| Compound | Space group | Case | Theory | Remark | Work function [eV] |
|---|---|---|---|---|---|
| (11-20) intermetallic La6RhCo2 surface | P-31m, trigonal | film thickness 13.9 Å | r²SCAN | - | 2.58 |
| (0 1 0) Hf4NbC2N3 surface | Cm, monoclinic | film thickness 9.0 Å | r²SCAN | - | 2.51 |
| CaPtSi | Pnma | (010) surface, 4.3 Å film | r²SCAN+SOC | - | 2.75 |
| tantalum disulphide | - | Bi substitutional on S (Bi(S)) in a sheet, on 1 of 24 sublattice sites | optPBE-vdW | doubtful | 5.16 |
| BaPdAs | - | (11-20) film, about 9 Å thick, with Ni for the outermost Pd | HSE | - | 3.12 |
| (1 0 1) ThCr2Si2-type BaRu2As2 surface | - | film thickness 7.8 Å | vdW-DF | - | 3.82 |
| (11-20) ZrNbCAs surface | P-3m1, trigonal | film thickness 6.7 Å | BEEF-vdW | doubtful: the differences between the cells may be largely numerical noise or rounding | 4.19 |
| (1 0 0) intermetallic Sc2Cu2Sn surface | P4/mbm, tetragonal | film thickness 7.1 Å | r²SCAN | - | 3.54 |
| (11-20) intermetallic LaAuSn surface | P6_3mc, hexagonal | film thickness 9.5 Å | GGA-PBEsol | - | 3.54 |
| SrRuZnP (strontium ruthenium zinc phosphide) | P4/nmm, tetragonal | (1 0 0) face, film thickness 11.8 Å | GGA-PBEsol | - | 3.59 |
| PtTe5 | Cmmm | (100) surface, 8.2 Å film | GGA-PBEsol | - | 4.72 |
| Ba2ZnIn | Fm-3m | (110) surface, 14.5 Å film | PBEsol+D3(BJ) | - | 2.68 |
| NbSiSe | P4/nmm, tetragonal | freestanding sheet, layer count 3 | HISS+SOC | doubtful | 4.67 |
| (1 1 0) intermetallic Ti3Fe4Ga surface | P4/mmm, tetragonal | film thickness 10.3 Å | SOGGA | - | 4.59 |
| (1 1 0) ordered Ta0.5Nb0.5W0.5Mo0.5 surface | F-43m, cubic | film thickness 4.5 Å | rMS-RPBEl | - | 4.40 |
| NbMn2S6 | C2/m | sheet, 2 layers | r²SCAN+D3(BJ) | - | 5.51 |
| TaSn3SSe7 | Pm, monoclinic | freestanding sheet, 1 layer thick | BEEF-vdW | - | 5.59 |
| (0001) intermetallic Ir3Rh surface | P6_3/mmc, hexagonal | film thickness 6.6 Å | r²SCAN | - | 5.63 |
| YZr4N4 (yttrium zirconium nitride) | I4/m, tetragonal | (0 0 1) face, film thickness 4.5 Å | GGA-PBEsol | - | 2.48 |
| (1 0 0) intermetallic InAu3Sn surface | Pmmn, orthorhombic | film thickness 5.5 Å | BLYP | doubtful | 4.05 |
| (1 1 0) intermetallic Co5Pd surface | P4/mmm, tetragonal | film thickness 7.2 Å | GGA-PBEsol | - | 4.81 |
| Hf2ZrTaSi2 | Fmm2 | (110) surface, 4.5 Å film | HSE | - | 3.77 |
| (1 1 0) intermetallic RuIr3 surface | P4/mmm, tetragonal | film thickness 7.6 Å | r²SCAN | - | 5.48 |
| Cu2Al3 | P-3m1 | (11-20) surface, 6.1 Å film | GGA-PBEsol | - | 4.62 |